Computed values

| crystal | space group | system | method | remark | surface energy σ [J m-2] |
|---|---|---|---|---|---|
| kesterite Cu2ZnSiTe4 | - | (110) face | r2SCAN+rVV10 | may be polar | 0.55 |
| monoclinic La4CoSn | C2/m | (110) face, spin polarization neglected | PBEsol | - | 0.72 |